tetragonal Ba2TaZrO6 in P4/mmm, No. 123; SCAN; N(E) within ~0.4 eV of EF 0.185 states/eV per atom
TiNbC2 in P4/mmm, neutral Ti vacancy, 32-atom cell; r2SCAN meta-GGA; N(E) within ~0.4 eV of EF 0.251 states/eV per atom
monoclinic Hf5C2N3 in C2/m, No. 12, P replacing N (P_N) (site 2 of 2), 1 in every 9 substituted; DFT-LDA; N(E) within ~0.4 eV of EF 0.241 states/eV per atom
rhombohedral ZnAl in R-3m, No. 166, neutral antisite Al on the Zn sublattice (Al_Zn), 50-site supercell; DFT-LDA (remark: doubtful: the k-mesh, or the interpolation on it, may be too coarse); N(E) within ~0.4 eV of EF 0.300 states/eV per atom
rhombohedral ordered Ge0.125Si0.875 in R3, No. 146, As replacing Ge (As_Ge), 1 in every 4 substituted; WC; N(E) within ~0.4 eV of EF 0.188 states/eV per atom
trigonal WVS2Te2 in P3m1, No. 156, Br replacing Te (Br_Te) (next to 3 W), 25% Br doping; DFT-LDA; N(E) within ~0.4 eV of EF 0.611 states/eV per atom; spin polarisation near the Fermi level -10.75 %; cell spin magnetic moment 1.212 Bohr magnetons; max. atomic spin moment ms 0.522 Bohr magnetons
trigonal Au3AgIn in P3m1, No. 156; DFT (PBEsol) (remark: doubtful); N(E) within ~0.4 eV of EF 0.310 states/eV per atom
tetragonal Hf8N5 in P-4m2, No. 115, neutral interstitial O (O_i), 26-site supercell; AM05; N(E) within ~0.4 eV of EF 0.440 states/eV per atom